Simulation summary

[r²SCAN] amorphous InGaZnO_x (In/Ga/Zn molar ratio 2/1/1), O atom (of a hydroxyl; neighbours Zn at 2.04 Å (which has 4 O), In at 2.14 Å (6 O), Ga at 2.18 Å (5 O); H at 1.022 Å; 1.02 Å from the defect) at interstitial H (charge +1; as a hydroxyl; nearest metals Zn at 2.4 Å, Ga at 2.5 Å, In at 2.6 Å, In at 2.7 Å and In at 2.7 Å) (remark: not checked against measurements; a learned potential made the glass; without the cell's charged background, about 0.2 eV higher per unit of positive charge; with the core hole its sign may differ): initial-state O 1s core-level shift (CLS) from the mean O binding energy in the defect-free film = 0.82 eV, initial-state chemical shift of the O 1s XPS binding energy from the same atom's defect-free value = 1.21 eV
[HSE06] wurtzite GaN, Ga-site vacancy complexed with H at an interstitial site, net spin 1 μB at charge +1 and 2 μB at charge 0 (remark: the spin is unsure; may be a broken-symmetry spin state; such barriers missed their lab check, and real ones can be far lower): hole capture barrier from Marcus theory (initial charge state 0) = 0.01 eV
[BEEF-vdW on rescaled rev-vdW-DF2 geometries] subsurface N interstitial in Ru(10-10), 1.4 N atoms/nm², most stable site up to 2.15 Å deep (remark: the same calculation in rev-vdW-DF2 missed its lab check on pure metals): absorption energy of N relative to NH3(g) − 3/2 H2(g) (negative = exothermic) = 1.85 eV, ΔE relative to on-surface N = 1.56 eV
[a collision-limit estimate on r2SCAN-D4//PBE0-D3(BJ)] gas-phase reaction IrBr → Ir + Br (remark: not checked against measurements; spin-orbit coupling is treated only roughly): upper bound on log10(k∞/s⁻¹) at 200 °C = -19.3, upper bound on log10(k∞/s⁻¹) at 300 °C = -13.3, upper bound on log10(k∞/s⁻¹) at 400 °C = -9.1
[r2SCAN+rVV10] Pca2_1 HfO2:(Al,Sc) with 3.12% Al and 3.12% Sc on the cation sublattice and 1.56% charge-compensating V_O on the O sublattice, stress-free, one quasi-random Hf30AlScO63 cell: effective coordination number of oxygen = 3.4, average bond length of O = 2.117 angstrom
[r²SCAN] Sc-doped, O-deficient tetragonal HfO2 (P42/nmc) with Sc on 12.5% of cation sites and compensating vacancies on 3.12% of O sites, clamped to the polar phase's (111) plane at 0% biaxial strain, in its own lowest orientation, one quasi-random Hf28Sc4O62 cell (remark: not checked against measurements; the tetragonal cell is distorted, and is tetragonal only on average): pseudocubic short-axis length = 5.074 angstrom, second-longest pseudocubic lattice parameter = 5.080 angstrom, longest pseudocubic lattice parameter = 5.168 angstrom
[r²SCAN] amorphous InGaZnO4 (a-InGaZnO4), O atom (bonded to 2 In and 1 Ga; 3.06 Å from the defect) at an O vacancy (charge 0; the missing O was bonded to 1 In and 2 Ga; nearest metals Ga at 1.6 Å, Ga at 1.8 Å, In at 2.3 Å, Zn at 2.9 Å and Zn at 3.0 Å) (remark: not checked against measurements; a learned potential made the glass; with the core hole its sign may differ): initial-state O 1s core-level shift (CLS) from the mean O binding energy in the defect-free film = -0.48 eV, initial-state chemical shift of the O 1s XPS binding energy from the same atom's defect-free value = 0.10 eV
[ωB97M-V//r2SCAN+rVV10] methyl-terminated amorphous SiO2 with residual OH (2.8 Si-CH3 and 1.4 OH per nm²), a model of SiOCH, reaction O-H* + SiH3(NiPr2) → O-SiH2(NiPr2)* + H2 (SiH3(NiPr2) = (diisopropylamino)silane), 1.45 nm² cell (remark: not checked against measurements; one patch of a glass that a learned potential made; the slab may have a lower form): reaction energy with the products still adsorbed, referenced to the separated reactants = -1.72 eV, reaction energy to the fully separated products, referenced to the separated reactants = -1.66 eV, by-product desorption energy = 0.06 eV
[DD-RSH-CAM] ordered In0.125Al0.875N (Cm), Zr at the Al position, an ordered alloy, on the 4b site with 4 N neighbours at a mean 1.90 Å (remark: less sure for a partly filled d or f shell; this method missed its lab check): charge-state transition level (+1/0) referenced to the VBM = 4.78 eV, charge-state transition level (+1/0) under the CBM = 0.45 eV
[DD-r2SCAN] m-HfO2, Cr at the Hf position, net spin 2 μB at charge +2 and 1 μB at charge +1 (remark: the same atoms are lower as another defect; from an extrapolated curve; such values missed their lab check): ΔE_rel at q = +2, initial geometry q = +1 = 1.19 eV, Huang–Rhys factor on the q = +2 potential energy surface, starting from the q = +1 structure = 41
[transition-state theory on r2SCAN+rVV10] amorphous Al2O3 with 7.2 OH per nm², reaction O-[C3H9Si]* + MoF6 → O-MoF5* + [C3H9Si]F at a full inhibitor layer of (dimethylamino)trimethylsilane (bound by SiMe3(NMe2) + H* → SiC3H9* + C2H7N; 2.7 per nm²), 1.11 nm² cell, gas at 10 Pa (remark: not checked against measurements; one patch of a glass that a learned potential made; the slab has a lower form; with estimated vibrations): lg(r_net / s⁻¹) per site, competing pathways excluded, T = 250 °C = -5.4, lg(r_net / s⁻¹) per site, competing pathways excluded, T = 400 °C = -4.5, lg(r_net / s⁻¹) per site, competing pathways excluded, T = 550 °C = -3.8
[HSE06 (partly with r2SCAN force constants) + T-matrix and Boltzmann transport] 4H-SiC (P63mc), Sb at the C position, 4H polytype, hexagonal (h) C site, neutral, 1 unpaired electron, 1e20 defects/cm³, averaged over directions (remark: the same calculation in r2SCAN missed its lab check; leaves out scattering by the defect's spin or reorientation; from a small supercell, whose images affect the defect strongly): κph at 300 K for a 20 nm phonon-boundary scattering length = 24.6 W/mK, κph at 300 K for a 100 nm phonon-boundary scattering length = 50.5 W/mK, κph at 300 K for a 1000 nm phonon-boundary scattering length = 79.6 W/mK
[rev-vdW-DF2//r2SCAN+rVV10] Ir(111) with one atom added on the surface, reaction Ir* + 2 HCl(g) + 2 CO(g) → IrCl2(CO)2(g) + H2(g) at the added Ir atom (originally bonded to 3 Ir), 1.59 nm² cell (remark: not checked against measurements; a structure isn't fully relaxed; its electronic state is in doubt): ΔE_overall per atom removed = -2.37 eV
[HSE06] zircon-type HfSiO4, As at an interstitial site, in the lowest form on its migration path (remark: a rival form or path lies close; not checked against measurements): relaxation volume in charge state -1 with the Fermi level at the valence band maximum = 17.7 Å3, relaxation volume in charge state -1 with the Fermi level at the conduction band minimum = 13.8 Å3
[a collision-limit estimate on ωB97M-V//PBE0-D3(BJ)] gas-phase reaction MnCp(C2Me2)(CO)2 → MnCp(C2Me2)(CO) + CO, C2Me2: 2-butyne (remark: not checked against measurements; unsure, as CCSD(T) disagrees; a ground state's spin is unsure): upper bound on log10(k∞/s⁻¹) at 200 °C = 7.9, upper bound on log10(k∞/s⁻¹) at 300 °C = 9.9, upper bound on log10(k∞/s⁻¹) at 400 °C = 11.3
[r²SCAN] AlN (P63mc), ordered alloy formed by replacing 1 out of every 8 Al atoms with Fe, wurtzite structure, neutral Al7FeN8 cell of symmetry P3m1, in tension along [0001], other stresses relaxed: transverse strain perpendicular to the loading direction and to [2-1-10] at 15% tensile strain = -1.6 %, transverse strain perpendicular to the loading direction and to [2-1-10] at 17.5% tensile strain = -1.5 %